DFT results

When Ta4NiSi in P4/mcc is calculated with r2SCAN meta-GGA, the net spin moment is 0.00 μB/atom.

We ran r2SCAN meta-GGA on TiV2C2 in P-3m1 and found that its net spin moment is 0.00 μB/atom.

When NaTaTe2 in P21/m, monoclinic is calculated with r²SCAN+rVV10, the ρ_calc is 7.65 g/cm3, the E_coh per atom is 4.25 eV per atom and the Fermi-level density of states is 0.224 per eV per atom.

When the (111) surface of Hf5Ta3N12 in I213 is calculated with r2SCAN meta-GGA, the specific surface energy is 1.41 J m-2.

We ran r2SCAN meta-GGA on RbBa3Ir6O19 in P21 and found that its formation enthalpy is -1.43 eV per atom.

We ran r2SCAN meta-GGA on the (110) Y4WN4 surface in P4/nmm, tetragonal and found that its specific surface energy is 1.37 J m-2.

We ran HSE06+D3 on AlTe in P63/mmc and found that its calculated energy gap is 1.12 eV.

We ran r2SCAN meta-GGA on the (130) AgSbO3 surface in Cmcm, orthorhombic and found that its specific surface energy is 0.96 J m-2.